First-principles data

[AM05] permingeatite (Cu3SbSe4): density of electronic states g(E) within roughly 0.4 eV on either side of the Fermi level = 0.373 states/eV per atom
[DFT (r2SCAN)] AlB2As3 (space group I-4m2), Ge substituting for Al, 1 in 9: unit-cell parameter a = 3.556 Å, c-axis length = 15.70 Å, average distance from the dopant site to its 4 nearest neighbors = 2.423 Å, lattice volume change on a per-atom basis = -0.008 %
[DFT (r2SCAN)] Pt7Sc3Si4 (space group P-1), neutral Pt vacancy defect (v_Pt) (next to 5 Pt, 4 Sc and 3 Si), 28-site supercell: density of electronic states g(E) within roughly 0.4 eV on either side of the Fermi level = 0.431 states/eV per atom
[hybrid DFT (HSE06)] Mo2TaN3 (space group P-31m): theoretical band gap Eg = 0.00 eV
[r2SCAN+SOC] Sn5Ge7 (space group P-4m2), substitutional Ga impurity at the Ge site (Ga_Ge) (site 4 of 4), substituted fraction x = 1/14 (remark: doubtful: it includes the strain energy of another functional's geometry): ΔE_sub = -0.04 eV
[DFT (r2SCAN)] W (space group Im-3m): Poisson's ratio (Voigt–Reuss–Hill average) = 0.289, longitudinal sound velocity vl (polycrystalline) = 5.275 km/s, vt (polycrystal) = 2.871 km/s, Debye temperature (elastic) = 379.1 K; vs lab value: Poisson's ratio = 0.284 (bcc, 293 K), longitudinal speed of sound = 5320 m/s, or 5.32 km/s (293 K), transverse speed of sound = 2.9 km/s, Debye temperature = 312 K (298 K)
[hybrid DFT (HSE06)] (001)-oriented CuPSe surface (space group Pnma), thickness t = 8.0 Å (remark: doubtful: it includes the strain energy of another functional's geometry): surface energy = 1.11 J m⁻²
[r2SCAN+rVV10] MgPt2Al (space group I4/mmm), (100) surface, 8.2 Å film (remark: doubtful: it includes the strain energy of another functional's geometry): surface energy = 1.78 J m⁻²
[hybrid DFT (HSE06)] (11-20)-oriented Al6Cu3Ir surface (space group P3m1), thickness t = 4.1 Å: theoretical band gap Eg = 0.00 eV
[MVS] (110)-oriented PdNbTiHf surface (space group P4mm), thickness t = 6.9 Å: density of electronic states g(E) within roughly 0.2 eV on either side of the Fermi level = 1.238 states/eV per atom
[PBEsol+DMFT] Cs2AuMnBr6 (space group I4/mmm), (100) surface, 3.9 Å film: largest local d moment surviving at long times in the paramagnet = 4.217 Bohr magnetons, maximum short-time (τ = 0) d-shell moment = 4.301 Bohr magnetons
[OFR2] TiCr3C2Si2 (space group P3m1), Cl substituting for C (next to 3 Cr and 3 Ti), 1 in 8 (remark: doubtful): M_tot per cell = 5.032 Bohr magnetons
[hybrid DFT (HSE06)] SnN2 (space group Pa-3): theoretical smallest direct gap = 2.711 eV
[SCAN+rVV10] BaUO4 (barium uranate) (space group Pbcm), substitutional Pb impurity at the Ba site (Pb_Ba), substituted fraction x = 1/4: theoretical maximum gap around the Fermi energy = 2.262 eV, theoretical energy gap between occupied and unoccupied states = 2.262 eV
[DFT (r2SCAN)] AlRu2Sc8 (space group Cm): density of electronic states g(E) within roughly 0.4 eV on either side of the Fermi level = 0.752 states/eV per atom
[MACE-MPA-0 (machine-learned potential)] Al3Ag3Co (space group R3m): formation energy = 0.01 eV/atom
[r2SCAN+D3(BJ)] SnMo2WS8 (space group P-6m2), substitutional Se impurity at the S site (Se_S) (site 1 of 4), substituted fraction x = 1/24: ΔE_sub = 0.46 eV
[DFT (r2SCAN)] Bi2Ba5P (space group P-1), substitutional Pb impurity at the Bi site (Pb_Bi), substituted fraction x = 1/8: density of electronic states g(E) within roughly 0.4 eV on either side of the Fermi level = 0.511 states/eV per atom
[DFT (r2SCAN)] ThSi2-type yttrium disilicide (space group I41/amd), substitutional Pb impurity at the Si site (Pb_Si), substituted fraction x = 1/20: unit-cell parameter a = 3.971 Å, c-axis length = 15.11 Å, average distance from the dopant site to its 3 nearest neighbors = 2.667 Å, lattice volume change on a per-atom basis = 3.658 %
[DFT (r2SCAN)] AgZn2F5 (space group Cmcm) (remark: doubtful): directionally averaged hole effective mass (harmonic mean) = 4.177 m_e
[rVV10] CuC4N2H4Cl2 (space group C2/m), two-dimensional crystal, 3 ML: ionization energy = 5.76 eV
[r2SCAN+rVV10] Ru3Ir2Co (space group P-3m1): total magnetic moment per atom = 0.40 μB/atom
[r2SCAN+SOC] (110)-oriented In5ZnMg4 surface (space group P4/mmm), thickness t = 4.5 Å (remark: doubtful): work function Φ = 3.95 eV
[DFT-PBEsol] Ga2Pt4FeMn (space group P4/mmm): density of electronic states g(E) within roughly 0.4 eV on either side of the Fermi level = 0.595 states/eV per atom, spin polarisation in the vicinity of the Fermi level = -53.10 %, maximum site-projected spin moment = 3.686 Bohr magnetons
[r2SCAN+rVV10] NbO-type molybdenum mononitride, substitutional F impurity at the N site (F_N), substituted fraction x = 1/12: density of electronic states g(E) within roughly 0.4 eV on either side of the Fermi level = 0.383 states/eV per atom
[SG4] CaNb2O6 (calcium metaniobate) (space group C2/m), (010) face, thickness t = 3.8 Å (remark: doubtful: it includes the strain energy of another functional's geometry): surface energy = 0.68 J m⁻²
[PET-OMat-S (machine-learned potential)] GaTi3 (space group Pm-3n), neutral Ti vacancy defect (v_Ti), 32-atom simulation cell, Ti-rich chemical potentials: defect formation enthalpy ΔHf = 1.94 eV
[DFT (r2SCAN)] (110)-oriented PdSrTe surface (space group I41md), thickness t = 18.8 Å: conduction band minimum below the vacuum level = 3.14 eV
[DFT-PBEsol] In2Ca4O (space group I41/amd) (remark: without LO-TO splitting): highest phonon wavenumber at q = 0 (without LO–TO splitting) = 379 cm-1
[WC] ZrPt4Au4 (space group I4/mmm): theoretical band gap Eg = 0.00 eV
[r2SCAN+rVV10] Al3Ga3InN7 (space group R3m), neutral N vacancy defect (v_N) (site 4 of 7), 42-atom cell, chemical potentials of the pure elements: defect formation enthalpy ΔHf = 5.46 eV
[TM] NiSn2 (space group Pnma), (010) surface, 4.0 Å film (remark: doubtful: it includes the strain energy of another functional's geometry): surface energy = 1.14 J m⁻²